Computed values

compound & space group & case & theory & result \\
\hline
cubic HgBe$_3$S$_4$ & P$\bar{4}$3m, no. 215 & - & MS-PBEl & ΔH$_f$ -0.74 eV atom⁻¹ \\
monoclinic indium(I) selenide & C2/m, no. 12 & - & DFT (PBEsol) & atomic volume 26.2 Å³/atom \\
tetragonal NbSr$_2$AlO$_6$ & I4/mmm, no. 139 & P4/mmm order with 100% unlike pairs & r2SCAN meta-GGA & calculated density 5.497 g/cm³; ⟨d$_{NN}$⟩ 2.087 Å; lattice parameter a 5.508 Å; unit-cell parameter c 7.789 Å \\
monoclinic AlHgCuTe$_3$ & Cm, no. 8 & - & r2SCAN meta-GGA & hole effective mass (harmonic mean over directions) 0.190 m_e; Voigt–Reuss–Hill shear modulus 21.44 GPa; Young's modulus (Voigt–Reuss–Hill average) 56.18 GPa; ν$_{VRH}$ 0.310; polycrystalline longitudinal sound velocity 3.533 km/s \\